First-principles data

At the r²SCAN+rVV10 level, an individual Ti adatom on the (2×1) reconstruction of Si(100) with all dimer atoms singly H-terminated (including any reaction with the surface) (remark: this method missed its lab check; an atom lies within the surface; it reacts with the surface, and a lower structure may well be missing) shows a binding energy against the free atom (positive if bound) of 3.00 eV.

At the r²SCAN+rVV10 level, a single Bi adatom on monolayer MoS2 (unreacted with the surface) (remark: this method missed its lab check) shows a binding energy against the free atom (positive if bound) of 0.32 eV.

According to rev-vdW-DF2, a single Cu adatom on monolayer MoSe2 (unreacted with the surface) (remark: the same calculation in r2SCAN+rVV10 missed its lab check) has a binding energy against the free atom (positive if bound) of 1.25 eV.

At the RPBE level, Cu/θ-TaN(0001) (single adatom, clean Ta-terminated surface) (unreacted with the surface) (remark: the same calculation in r2SCAN+rVV10 missed its lab check) shows a binding energy against the free atom (positive if bound) of 3.30 eV.